We ran r2SCAN+rVV10 on D022 MoNi3 and found that its density of electronic states g(E) within roughly 0.4 eV on either side of the Fermi level is 0.736 states/eV per atom.
We ran r2SCAN on Nb on a lattice site in body-centered cubic Au (1/32 substitution) and found that its cell parameter a is 3.277 Å, its mean dopant–neighbour distance over the 8 closest atoms is 2.831 Å and its relative change in mean atomic volume is -0.087 %.
When a neutral Mg-site vacancy (site 4 of 4) in monoclinic Mg4Ni5Sn6 in #8 (supercell size: 45 atoms) is calculated with r2SCAN, the density of electronic states g(E) within roughly 0.4 eV on either side of the Fermi level is 0.478 states/eV per atom.
When a neutral F interstitial in triclinic AlSeO4F in #2 (28-atom cell, μi = μi(pure element)) is calculated with optPBE-vdW (remark: doubtful: it includes the strain energy of another functional's geometry), the defect formation energy is 1.00 eV.
When Ga substituting for Si in WTi2C2Si in P63/mmc (1 in 8) is calculated with PBEsol, the substitution energy E_sub is -0.04 eV.
We ran r2SCAN on rhombohedral ScPd4Ga2Al in #166 and found that its ΔEf is -0.82 eV/atom.
We ran PBEsol on a (0 0 1) slab of monoclinic AgSbS2 in #13 (film thickness 10.8 Å) and found that its conduction band minimum below the vacuum level is 4.19 eV.
When a neutral N-site vacancy (site 6 of 6) in trigonal Zr4TiNbN6 in #156 (supercell size: 48 atoms) is calculated with r2SCAN+SOC, the density of electronic states g(E) within roughly 0.4 eV on either side of the Fermi level is 0.365 states/eV per atom.
We ran LDA on a 2D sheet of rhombohedral GeP in #166 (N = 4 layers) and found that its density of electronic states g(E) within roughly 0.2 eV on either side of the Fermi level is 0.049 states/eV per atom.
We ran PBEsol on tetragonal BaAl2Sn2 in #139 and found that its calculated electronic band gap is 0.00 eV.
When a neutral Nb-site vacancy in monoclinic TiNbCo4 in #12 (36-atom cell, μi = μi(pure element)) is calculated with PBEsol, the defect formation energy is 2.55 eV.
We ran HSE06 on Re substituting for Si (site 2 of 2) in coesite (SiO2) in C2/c (1 in 8) and found that its calculated widest DOS gap near the Fermi level EF is 3.005 eV, its calculated energy of the lowest unoccupied state relative to the highest occupied state is 2.496 eV and its net spin magnetisation per cell is 1 μ_B. As measured, undoped SiO2 (phase not stated) has a band gap of 9.0 eV (300 K).
When tetragonal Zr2CoNi3Si4 in #115 is calculated with LDA (remark: doubtful: the smearing may have much effect on the result), the largest on-site spin moment is 0.003 μ_B.
We ran HSE06 on a neutral O-site vacancy (6-fold site) in tetragonal EuTa2O6 in #123 (supercell size: 36 atoms) and found that its density of electronic states g(E) within roughly 0.4 eV on either side of the Fermi level is 0.096 states/eV per atom, its spin polarisation near the Fermi level is 2.92 %, its net spin magnetisation per cell is 26.74 μ_B and its largest on-site spin moment is 6.832 μ_B.
We ran LDA on monoclinic Ag2Zn2TeO6 in #12 and found that its hole effective mass mh* harmonically averaged over directions is 1.687 m_0.
We ran HISS on tetragonal Fr2WOCl5 in #107 and found that its calculated electronic band gap is 0.00 eV.
We ran HISS+SOC on orthorhombic SrPtO3 in #63 and found that its calculated Eg (direct) is 3.800 eV.
When a neutral Si vacancy (4-fold site) in a sheet of Si2Te3 (30-atom cell) is calculated with PBEsol, the density of electronic states g(E) within roughly 0.4 eV on either side of the Fermi level is 0.349 states/eV per atom.
When orthorhombic Pd5Si in #63 is calculated with PBEsol, the density of electronic states g(E) within roughly 0.4 eV on either side of the Fermi level is 0.709 states/eV per atom.
We ran BEEF-vdW on Ga substituting for Al (next to 4 Al and 8 Pt) in monoclinic Pt4CuAl3 in #12 (1/12 substitution) and found that its density of electronic states g(E) within roughly 0.4 eV on either side of the Fermi level is 0.274 states/eV per atom.
When Mn substituting for V in ZrNbV4 in F-43m (1 in 16) is calculated with r2SCAN, the density of electronic states g(E) within roughly 0.4 eV on either side of the Fermi level is 1.389 states/eV per atom.
We ran PBEsol on a (1 0 0) slab of melilite-type Ba2CuGe2O7 (film thickness 4.2 Å) and found that its surface energy γ is 0.74 J m-2.
When a neutral Ge-site vacancy (site 6 of 7) in monoclinic Ge7Si4C in #8 (36-atom cell, μi = μi(pure element)) is calculated with HSE06 (remark: doubtful: it includes the strain energy of another functional's geometry), the defect formation energy is 3.63 eV.
When orthorhombic SrTeO4 in #60 is calculated with TASK, the calculated electronic band gap is 4.06 eV.
We ran r2SCAN on a (1 0 0) slab of tetragonal ScGeO in #129 (film thickness 5.5 Å) and found that its E_vac − EF is 3.15 eV.
When Se substituting for Te (site 2 of 5) in trigonal ordered PtS0.75Te1.25 in #156 (1/20 substitution) is calculated with HSE03, the density of electronic states g(E) within roughly 0.4 eV on either side of the Fermi level is 0.278 states/eV per atom.
We ran MS-B86bl on tetragonal Zr2Ti2CrN5 in #107 (remark: not the ground state) and found that its net magnetic moment μ is 0.25 Bohr magnetons per atom.
When a (110)-oriented slab of CaCuBi (thickness t ≈ 9 Å) is calculated with LDA, the VBM depth below vacuum is 3.10 eV.
When P substituting for O (next to 2 Hf, 1 Mg and 1 Zn) in orthorhombic MgZnHfO4 in #74 (1/16 substitution) is calculated with r2SCAN, the cell parameter a is 6.110 Å, the unit-cell edge length b is 6.347 Å, the unit-cell parameter c is 8.812 Å, the mean dopant–neighbour distance over the 4 closest atoms is 2.453 Å and the relative change in mean atomic volume is 5.020 %.
We ran HSE06 on the (100) surface of Pt4Ni3Ga in I4/mmm (9.6 Å film) (remark: doubtful: the cells may be in different spin or electronic states, so their differences needn't come from the stated change) and found that its net magnetic moment μ is 0.53 Bohr magnetons per atom.
When CsNa2TaSe2S2 in Fmm2 is calculated with MACE-MPA-0 (machine-learned potential), the G_VRH is 7.82 GPa, the E_Hill is 20.09 GPa, the Γ-point frequency of the computational cell's topmost phonon branch is 403.9 cm⁻¹, the energy of mixing ΔE_mix (reference states: CsNa2TaS4 and CsNa2TaSe4, both in space group I-42m) is -7.243 meV per atom, the polycrystalline Poisson's ratio ν (Hill average) is 0.284 and the vL (polycrystal) is 2.642 km/s.
We ran r2SCAN on a neutral Hg-site vacancy in monoclinic CdHg2S3 in #8 (30-atom cell, μi = μi(pure element)) (remark: doubtful: it includes the strain energy of another functional's geometry) and found that its defect formation energy is 2.51 eV.